First-principles data

crystal & space group & theory & avg. Bader vol. (Ca) [Å^3] & avg. Bader vol. (Au) [Å^3] & avg. Bader vol. (Sn) [Å^3] \\
\hline
hexagonal Ca2Au6Sn3 & #189 & DFT-r2SCAN & 15.4 & 26.2 & 23.2 \\